Simulation summary

- ceria (CeO2) in Fm-3m, W on Ce's site: DFT-HSE06 (remark: spin-orbit coupling matters here, and is left out; less sure for a partly filled d or f shell; r2SCAN misplaces the host's 4f levels; the host's gap may be too narrow) charge-state transition level (2+/+) referenced to the VBM 3.05 eV, charge-state transition level (2+/+) under the CBM 0.58 eV
- HfO₂/SiO₂ on a (001)-oriented silicon substrate, Si atom (bonded to 1 H at 1.47 Å, 2 O at 1.62 to 1.63 Å and 1 Si at 2.39 Å; bonded to the added H; 0.1 Å into the amorphous SiO2 from the Si/SiO2 interface at the channel's upper face) at interstitial H (charge +1; 1.3 Å into the amorphous SiO2 from the Si/SiO2 interface at the channel's upper face) in a stack: r2SCAN ΔSCF on HSE06 geometries (remark: atoms' shifts narrowly missed their lab check; one small model of the interface; the frozen core made Si's shifts 12% too large in test molecules) defect-induced shift in the Si 2p binding energy of the same atom 0.38 eV
- an adlayer of atomic C on Si-terminated HfSi(210) (axes b < c < a), 1.07 nm² cell: r2SCAN+rVV10//rev-vdW-DF2 (remark: not checked against measurements; the surface itself rearranges; lies above a mixture of thinner and denser layers in rev-vdW-DF2) ΔEf per adsorbate at 9.4 nm^-2 vs. CH₄(g) and H₂(g), mean 2.36 eV
- the reaction Pt(acac)2* → Pt(acac)* + acac* on Si-terminated PtSi(011) (axes b < a < c), acac: acetylacetonate: rev-vdW-DF2 (remark: this method puts whole depositions too far uphill) reaction energy for separately adsorbed reactants and products -3.31 eV
- Ti(0001) under 1.5% of biaxial tension: RPBE WF 3.94 eV
- otherwise H-saturated Si(001)(2×1) containing rebonded SB steps, reaction GeH2(g) → GeH2* (addition to dangling bonds; the Ge atom bridges the two sites) at the two atoms of the upper terrace's last dimer (bare Si and bare Si), surface cell area 4.73 nm²: RPBE//r2SCAN+rVV10 (remark: not checked against measurements) reaction energy relative to the separated reactants -2.51 eV
- non-crystalline Si₃N₄ with 4.3 surface NH₂ and 4.3 surface NH per square nanometer, reaction N-H* + PH3 → N-PH2* + H2, 1.16 nm² periodic slab, gas held at 10 Pa: transition-state theory on optB88-vdW//r2SCAN+rVV10 (remark: r2SCAN+rVV10 missed its lab check on sticking probabilities; its edge-sharing tetrahedra may be unusually reactive; one patch of a glass that a learned potential made; the slab has a lower form) log10(k/s⁻¹) from the adsorbed state at 250 °C -10.8
- OSG network (SiCOH) of composition Si₃₀C₁₀O₅₅H₃₀ with a third as many CH3 groups as silicon atoms, reaction Si-CH3 + HF → Si-F + CH4 of one molecule with one Si-CH3 bond, transition state for one representative 1.83 Å Si–C bond, attacked Si coordinated by 3 O and 1 C, leaving C by 3 H and 1 Si at 110°, 110° and 112° to that bond: r2SCAN+rVV10 (remark: the glass is a bond-switching model) partial-Hessian imaginary frequency (remaining host atoms fixed) 707 cm-1, internuclear distance r between the attacked silicon and the leaving carbon 2.07 Å, Si–F distance (attacked atom to the molecule's F) 1.96 Å, r(F_mol···H_transferred) 1.23 Å, distance of the transferred hydrogen atom from the leaving carbon atom 1.30 Å
- CH₃C(CH₂)CH₃/Cu(111): rev-vdW-DF2 d_max(C-C) within the adsorbate 1.50 Å
- alpha-quartz silicon dioxide in P3₂21, S_O defect: DFT-HSE06 photoluminescence linewidth at room temperature for recombination of a conduction-band electron with the defect in charge state +1 0.75 eV
- Pb₃Sr₂ in P4/mbm, structure optimized with r2SCAN: DFT-r2SCAN vF (Fermi-surface average) 6.74 ×10⁵ m/s
- one Li atom on free-standing monolayer 1H-WSe2 with O in place of one Se of the upper face, at the transition state for passing through: r2SCAN+rVV10 energy cost of deforming the sheet 2.75 eV
- reaction of adsorbed cyclo[C(CH₂CH₃)(O)CHCCHCH] with adsorbed O to adsorbed cyclo[C(CH₂CH₃)(O)CCCHCH] and OH on Rh(211): rev-vdW-DF2 (remark: not checked against measurements) reaction energy for separately adsorbed reactants and products -0.31 eV
- AbC AcB-stacked antiparallel bilayer PtSe₂, under 4 GPa of vertical compressive stress, atomic planes lettered upward, capitals mark anions: rev-vdW-DF2 (remark: not checked against measurements; sensitive to the choice of valence shells) distance from the top atomic plane of the lower layer to the bottom atomic plane of the upper layer 2.470 Å
- anatase TiO₂ supercell of 16 formula units with 1 Ti replaced by Ba and 1 O vacancy, lowest-energy configuration found, relaxed to zero stress, space group P1, parent anatase axes with a ≤ b, single domain at 0 K and constant strain: DFT-PBEsol (remark: the same calculation in r2SCAN+rVV10 missed its lab check; the anatase cell is partly reconstructed; functionals disagree on whether it's polar; the cell is polar, so this may be a frozen ferroelectric's response) lowest principal static dielectric constant 27.7, intermediate principal static dielectric constant 55.1, largest eigenvalue of the static dielectric tensor 67.3
- hydroxylated wurtzite ZnO(0001), with 5.6 bridging OH per nm², surface Zn atom (bonded to 3 O; 1.5 Å below the adsorbate-free surface's top heavy atom) beside reacted AlMe2Cl (split into C2H6Al (on O) and Cl (on Zn)), coverage 0.92 per nm²: PBEsol ΔSCF on r2SCAN+rVV10 geometries (remark: its lab check passed, but had no case like this; the slab has an unscreened polarization field; the slab's own field lowers the top's lines by roughly 0.2 eV against the substrate's; other products may be lower) Zn 2p3/2 core-level shift with respect to the substrate line 0.67 eV